* CdZn5SSe5 in Pm, no. 6: r²SCAN+D4 average high-frequency dielectric constant 6.288, n_avg (long-wavelength limit, mean over directions) 2.508
* LuGaAl2Se6 in R3m, no. 160: r²SCAN+D3(BJ)-ATM (remark: doubtful) average high-frequency dielectric constant 6.215, n_avg (long-wavelength limit, mean over directions) 2.493
* Ra3Sr3SO5 in Cm, no. 8: GGA-PBEsol average high-frequency dielectric constant 4.420, n_avg (long-wavelength limit, mean over directions) 2.102
* CsRbSrCaAs2 in Pmm2: GGA-PBEsol (remark: doubtful) average high-frequency dielectric constant 6.218, n_avg (long-wavelength limit, mean over directions) 2.494
* RbSrCaO6I in R3, no. 146: r²SCAN+D4 average high-frequency dielectric constant 3.032, n_avg (long-wavelength limit, mean over directions) 1.741, ne − no 0.024
* Na2InScSeS3 in Pm: GGA-PBEsol (remark: doubtful) average high-frequency dielectric constant 6.723, n_avg (long-wavelength limit, mean over directions) 2.593
* Sc4La3BiO12 in P1, no. 1, under biaxial strain of +1% in the (001) plane: r²SCAN+D3(BJ)-ATM average high-frequency dielectric constant 4.830, n_avg (long-wavelength limit, mean over directions) 2.198
* Rb2Li2Cd2SeS3 in C2, no. 5: r²SCAN average high-frequency dielectric constant 4.214, n_avg (long-wavelength limit, mean over directions) 2.053
* Mg2SiO4 in Cmc21, no. 36, under biaxial strain of -1.2% in the (001) plane: r²SCAN+D3(BJ) average high-frequency dielectric constant 3.070, n_avg (long-wavelength limit, mean over directions) 1.752 [experiment: unstrained Mg2SiO4 (forsterite, Pnma): refractive index = 1.66 (at 589 nm)]
* Al4SiO8 in C2/m, no. 12: r²SCAN+D3(BJ)-ATM average high-frequency dielectric constant 2.907, n_avg (long-wavelength limit, mean over directions) 1.705 [experiment: Al4SiO8 (2:1 mullite, Pbam): refractive index = 1.66 (approximate average index)]
* MgZn5S2Se4 in Cm, no. 8: r²SCAN+D3(BJ)-ATM average high-frequency dielectric constant 5.654, n_avg (long-wavelength limit, mean over directions) 2.378
* MgCdTeS in Pm, no. 6: r²SCAN average high-frequency dielectric constant 5.340, n_avg (long-wavelength limit, mean over directions) 2.311
* Ir4Bi4SeS3 in R3, no. 146: GGA-PBEsol (remark: doubtful) average high-frequency dielectric constant 23.61, n_avg (long-wavelength limit, mean over directions) 4.859
* Na3H2F in I4/mmm: r²SCAN+D3(BJ)-ATM average high-frequency dielectric constant 2.456, n_avg (long-wavelength limit, mean over directions) 1.567, ne − no -0.026
* Ca2LaNbO6 in I4/m, no. 87: GGA-PBEsol average high-frequency dielectric constant 4.834, n_avg (long-wavelength limit, mean over directions) 2.199, ne − no 0.036
* Ga2SiO5 in Pnnm, no. 58: r²SCAN+D3(BJ) average high-frequency dielectric constant 3.041, n_avg (long-wavelength limit, mean over directions) 1.744
* La2OS2 in Ibam, no. 72: r²SCAN average high-frequency dielectric constant 5.838, n_avg (long-wavelength limit, mean over directions) 2.416
* Ag2ZnSiO4 in I-42m, no. 121: GGA-PBEsol (remark: doubtful) average high-frequency dielectric constant 5.084, n_avg (long-wavelength limit, mean over directions) 2.255
* Rb2CsNbSe4 in I-42m, no. 121: GGA-PBEsol average high-frequency dielectric constant 3.416, n_avg (long-wavelength limit, mean over directions) 1.848, ne − no -0.059
* Na2InAlS4 in I-4, no. 82: GGA-PBEsol average high-frequency dielectric constant 4.436, n_avg (long-wavelength limit, mean over directions) 2.106, ne − no 0.011
* Ca3SiO5 in P-43m, no. 215: LDA average high-frequency dielectric constant 3.357, n_avg (long-wavelength limit, mean over directions) 1.832, ne − no 0.000 [experiment: Ca3SiO5 (alite): refractive index = 1.718 (at 589 nm); Ca3SiO5 (phase not stated): size of the birefringence = 0.009]
* Sr4Sb2O in I4mm, -2% uniaxial strain along [001]: GGA-PBEsol (remark: doubtful) average high-frequency dielectric constant 8.778, n_avg (long-wavelength limit, mean over directions) 2.963
* Zn3STe2 in Cc, no. 9: GGA-PBEsol (remark: doubtful) average high-frequency dielectric constant 8.272, n_avg (long-wavelength limit, mean over directions) 2.876
* Ruddlesden-Popper Ba2SnO4 in I4/mmm: AM05 average high-frequency dielectric constant 4.264, n_avg (long-wavelength limit, mean over directions) 2.065, ne − no 0.029
* CsKSn2O3 in C2, no. 5: AK13 average high-frequency dielectric constant 3.723, n_avg (long-wavelength limit, mean over directions) 1.929
* Ca3Ga2As4 in C2/c: r²SCAN (remark: doubtful) average high-frequency dielectric constant 9.717, n_avg (long-wavelength limit, mean over directions) 3.117
* K2CdSiS4 in C2, no. 5: SG4 average high-frequency dielectric constant 4.352, n_avg (long-wavelength limit, mean over directions) 2.086
* Zr2Ta3Nb3O12 in P1: r²SCAN average high-frequency dielectric constant 6.292, n_avg (long-wavelength limit, mean over directions) 2.508
* Ca3NF3 in P21/m, no. 11: GAM average high-frequency dielectric constant 3.272, n_avg (long-wavelength limit, mean over directions) 1.809
* CsRbBr2 in P-6m2, no. 187: GGA-PBEsol average high-frequency dielectric constant 2.648, n_avg (long-wavelength limit, mean over directions) 1.627, ne − no 0.040
* Cs3KAu2AsP in Pm, no. 6: GGA-PBEsol (remark: doubtful) average high-frequency dielectric constant 7.478, n_avg (long-wavelength limit, mean over directions) 2.735
* Mg2CdZnSe4 in I-42m: r²SCAN average high-frequency dielectric constant 5.218, n_avg (long-wavelength limit, mean over directions) 2.284, ne − no -0.035